DFT results

At the r2SCAN+rVV10 level, Sb_4/α-Al₂O₃(0001) (clean surface) (most stable cluster geometry obtained, surface reaction not included) (remark: this method missed its lab check) shows an energy per atom to break the cluster up completely into isolated adatoms on the surface of 1.42 eV, an adatom detachment energy (one atom, final state an isolated adatom) of 1.85 eV, an average binding energy per atom of the supported cluster, free-atom reference (positive = bound) of 2.52 eV and a dissociation energy into adsorbed 2-atom and 2-atom clusters of 1.63 eV.
According to RPBE, a 2-atom W cluster on bare WC(0001), ending in W (most stable cluster geometry obtained, surface reaction not included) (remark: the same calculation in r2SCAN+rVV10 missed its lab check) has an energy per atom to break the cluster up completely into isolated adatoms on the surface of 0.20 eV, an adatom detachment energy (one atom, final state an isolated adatom) of 0.39 eV, an excess energy per atom relative to the bulk metal of 1.80 eV and an average binding energy per atom of the supported cluster, free-atom reference (positive = bound) of 5.85 eV.
According to PBEsol, a 3-atom Co cluster on chlorinated monoclinic HfO2(-111), with 2.3 terminal Cl and 6.9 bridging Cl per nm² (lowest energy found, reactions with the surface allowed) (remark: the same calculation in r2SCAN+rVV10 missed its lab check; it reacts with the surface, and a lower structure may well be missing) has an energy per atom to break the cluster up completely into isolated adatoms on the surface of 1.06 eV, an excess energy per atom relative to the bulk metal of 1.83 eV and an average binding energy per atom of the supported cluster, free-atom reference (positive = bound) of 3.99 eV.
At the r2SCAN+rVV10 level, a cluster of 2 copper atoms on the (101) face of α-cristobalite SiO₂ bearing 4.9 silicon-bound CH₃ groups per square nanometer (most stable cluster geometry obtained, surface reaction not included) (remark: this method missed its lab check) shows an energy per atom to break the cluster up completely into isolated adatoms on the surface of 1.15 eV, an adatom detachment energy (one atom, final state an isolated adatom) of 2.31 eV, an excess energy per atom relative to the bulk metal of 2.50 eV and an average binding energy per atom of the supported cluster, free-atom reference (positive = bound) of 1.64 eV.
At the PBEsol level, a 3-atom Au cluster on TiN(111) terminated by a complete O layer at the positions of the next N layer (most stable cluster geometry obtained, surface reaction not included) (remark: the same calculation in r2SCAN+rVV10 missed its lab check; rests on an intact structure that is metastable against reacting with the surface; an idealized termination) shows an energy per atom to break the cluster up completely into isolated adatoms on the surface of 1.49 eV, an adatom detachment energy (one atom, final state an isolated adatom) of 2.11 eV, an excess energy per atom relative to the bulk metal of 1.71 eV and an average binding energy per atom of the supported cluster, free-atom reference (positive = bound) of 2.03 eV.
According to r2SCAN+rVV10, a 2-atom W nanocluster on the CH₃-capped Si(111) surface, one CH₃ per top Si atom (most stable cluster geometry obtained, surface reaction not included) (remark: this method missed its lab check; rests on an intact structure that is metastable against reacting with the surface) has an energy per atom to break the cluster up completely into isolated adatoms on the surface of 1.90 eV and an adatom detachment energy (one atom, final state an isolated adatom) of 3.80 eV.
According to RPBE, 3-atom molybdenum cluster on the (110) surface of tantalum (most stable cluster geometry obtained, surface reaction not included) (remark: the same calculation in r2SCAN+rVV10 missed its lab check) has an energy per atom to break the cluster up completely into isolated adatoms on the surface of 0.32 eV, an adatom detachment energy (one atom, final state an isolated adatom) of 0.51 eV, an excess energy per atom relative to the bulk metal of 0.63 eV and an average binding energy per atom of the supported cluster, free-atom reference (positive = bound) of 5.02 eV.
At the RPBE level, a 4-atom Ni cluster on θ-TaN(0001), with a full layer of NH in the places of the next N (lowest form found, unreacted with the surface) (remark: the same calculation in r2SCAN+rVV10 missed its lab check; rests on an intact structure that is metastable against reacting with the surface; an idealized termination) shows an energy per atom to break the cluster up completely into isolated adatoms on the surface of 0.50 eV, an excess energy per atom relative to the bulk metal of 1.91 eV, an average binding energy per atom of the supported cluster, free-atom reference (positive = bound) of 2.23 eV and a dissociation energy into adsorbed 2-atom and 2-atom clusters of 1.65 eV.